First-principles data

According to r²SCAN, AgCuAl4 in P3m1 has a Drude plasma energy (mean over directions) of 8.127 eV, a Drude plasma energy (in the basal plane) of 7.986 eV, a Drude plasma energy (along c) of 8.403 eV, a resistivity times mean free path, ρλ (mean over directions) of 9.077 10⁻¹⁶ Ω m², a resistivity times mean free path, ρλ (in the basal plane) of 9.136 10⁻¹⁶ Ω m² and a resistivity times mean free path, ρλ (along c) of 8.960 10⁻¹⁶ Ω m².

According to GGA-PBEsol, ZnGa2 in No. 225 has a Drude plasma energy (mean over directions) of 9.379 eV and a resistivity times mean free path, ρλ (mean over directions) of 7.625 10⁻¹⁶ Ω m².

According to GGA-PBEsol, Sr2Cu in Fm-3m has a Drude plasma energy (mean over directions) of 3.476 eV, a resistivity times mean free path, ρλ (mean over directions) of 16.52 10⁻¹⁶ Ω m² and a Poisson's ratio (Hill average) of 0.388.

At the r²SCAN level, LaIn2 in No. 74 shows a Drude plasma energy (mean over directions) of 2.778 eV and a resistivity times mean free path, ρλ (mean over directions) of 22.11 10⁻¹⁶ Ω m².

At the GGA-PBEsol level, Y3GaN in No. 221 shows a Drude plasma energy (mean over directions) of 3.259 eV, a resistivity times mean free path, ρλ (mean over directions) of 22.36 10⁻¹⁶ Ω m², a Poisson's ratio (Hill average) of 0.204, a longitudinal speed of sound in a polycrystal of 5.828 km/s, a transverse speed of sound in a polycrystal of 3.553 km/s and an elastic Debye temperature of 425.7 K.

At the GGA-PBEsol level, Y3HfO in No. 221 shows a Drude plasma energy (mean over directions) of 3.419 eV, a resistivity times mean free path, ρλ (mean over directions) of 13.07 10⁻¹⁶ Ω m², a Poisson's ratio (Hill average) of 0.287, a longitudinal speed of sound in a polycrystal of 4.409 km/s, a transverse speed of sound in a polycrystal of 2.409 km/s and an elastic Debye temperature of 287.3 K.

At the r²SCAN level, YAu5 in No. 189 shows a Drude plasma energy (mean over directions) of 5.736 eV, a Drude plasma energy (in the basal plane) of 5.230 eV, a Drude plasma energy (along c) of 6.633 eV, a resistivity times mean free path, ρλ (mean over directions) of 12.87 10⁻¹⁶ Ω m², a resistivity times mean free path, ρλ (in the basal plane) of 14.51 10⁻¹⁶ Ω m² and a resistivity times mean free path, ρλ (along c) of 10.50 10⁻¹⁶ Ω m².

At the GGA-PBEsol level, HfZr3O in No. 221 shows a Drude plasma energy (mean over directions) of 4.751 eV, a resistivity times mean free path, ρλ (mean over directions) of 10.57 10⁻¹⁶ Ω m², a Poisson's ratio (Hill average) of 0.281, a longitudinal speed of sound in a polycrystal of 5.241 km/s, a transverse speed of sound in a polycrystal of 2.894 km/s and an elastic Debye temperature of 366.0 K.

At the r²SCAN level, NbMo2 in No. 123 shows a Drude plasma energy (mean over directions) of 7.547 eV, a Drude plasma energy (in the basal plane) of 7.737 eV, a Drude plasma energy (along c) of 7.152 eV, a resistivity times mean free path, ρλ (mean over directions) of 7.574 10⁻¹⁶ Ω m², a resistivity times mean free path, ρλ (in the basal plane) of 7.278 10⁻¹⁶ Ω m² and a resistivity times mean free path, ρλ (along c) of 8.245 10⁻¹⁶ Ω m².

At the r²SCAN level, Nb2PtAu in P4/mmm (on the lattice of Nb2PtNi) shows a Drude plasma energy (mean over directions) of 6.555 eV, a Drude plasma energy (in the basal plane) of 6.907 eV, a Drude plasma energy (along c) of 5.787 eV, a resistivity times mean free path, ρλ (mean over directions) of 8.091 10⁻¹⁶ Ω m², a resistivity times mean free path, ρλ (in the basal plane) of 7.226 10⁻¹⁶ Ω m² and a resistivity times mean free path, ρλ (along c) of 10.64 10⁻¹⁶ Ω m².

At the GGA-PBEsol level, BaGe3Si in No. 107 shows a Drude plasma energy (mean over directions) of 5.650 eV, a Drude plasma energy (in the basal plane) of 6.221 eV, a Drude plasma energy (along c) of 4.286 eV, a resistivity times mean free path, ρλ (mean over directions) of 13.79 10⁻¹⁶ Ω m², a resistivity times mean free path, ρλ (in the basal plane) of 12.11 10⁻¹⁶ Ω m² and a resistivity times mean free path, ρλ (along c) of 19.09 10⁻¹⁶ Ω m².

At the r²SCAN level, ScPtSn in No. 186 shows a Drude plasma energy (mean over directions) of 4.314 eV, a Drude plasma energy (in the basal plane) of 4.165 eV, a Drude plasma energy (along c) of 4.599 eV, a resistivity times mean free path, ρλ (mean over directions) of 13.60 10⁻¹⁶ Ω m², a resistivity times mean free path, ρλ (in the basal plane) of 14.81 10⁻¹⁶ Ω m² and a resistivity times mean free path, ρλ (along c) of 11.70 10⁻¹⁶ Ω m².

According to r²SCAN, YIn2Al in No. 123 has a Drude plasma energy (mean over directions) of 6.318 eV, a Drude plasma energy (in the basal plane) of 6.466 eV, a Drude plasma energy (along c) of 6.009 eV, a resistivity times mean free path, ρλ (mean over directions) of 11.73 10⁻¹⁶ Ω m², a resistivity times mean free path, ρλ (in the basal plane) of 11.12 10⁻¹⁶ Ω m² and a resistivity times mean free path, ρλ (along c) of 13.16 10⁻¹⁶ Ω m².

According to GGA-PBEsol, NbLiCu4 in No. 216 has a Drude plasma energy (mean over directions) of 3.053 eV, a resistivity times mean free path, ρλ (mean over directions) of 14.90 10⁻¹⁶ Ω m², a Poisson's ratio (Hill average) of 0.307, a longitudinal speed of sound in a polycrystal of 5.429 km/s, a transverse speed of sound in a polycrystal of 2.865 km/s and an elastic Debye temperature of 406.4 K.

At the GGA-PBEsol level, NaPd2 in Fd-3m shows a Drude plasma energy (mean over directions) of 4.974 eV, a resistivity times mean free path, ρλ (mean over directions) of 12.04 10⁻¹⁶ Ω m², a Poisson's ratio (Hill average) of 0.283, a longitudinal speed of sound in a polycrystal of 4.635 km/s, a transverse speed of sound in a polycrystal of 2.549 km/s and an elastic Debye temperature of 326.4 K.

At the GGA-PBEsol level, Zr2Si2TeSe in No. 99 (remark: doubtful) shows a Drude plasma energy (mean over directions) of 1.834 eV, a Drude plasma energy (in the basal plane) of 2.197 eV, a Drude plasma energy (along c) of 0.665 eV and a resistivity times mean free path, ρλ (along c) of 432.4 10⁻¹⁶ Ω m².